Computed values

r2SCAN-D4//ωB97X-D3(BJ) gives the gas-phase dissociative electron attachment e⁻ + HfCp2Cl2 → HfCp2Cl⁻ + Cl (remark: not checked against measurements) a 0 K thermochemical threshold energy of 4.16 eV. DFT-r2SCAN predicts that the N_{i}–N_{C} pair in 4H-carborundum (4H polytype, charge 0, Cs symmetry, local vibrational mode: the 3rd highest of 5) has a harmonic vibrational frequency of 1025 cm^-1 and a harmonic LVM frequency (defect nitrogen pair as ¹⁵N¹⁵N instead of ¹⁴N¹⁴N) of 1000 cm^-1.